PBE gives orthorhombic YCrB4 [Cmmm, no. 65] a largest atom-resolved magnetic moment of 0.95 Bohr magnetons, a net magnetization of 0.00 T, an abs((N_↑ − N_↓)/(N_↑ + N_↓)) at E_F of 0.0 % and an energy of the lowest non-ferromagnetic order relative to the ferromagnetic state of -45.5 meV per magnetic atom.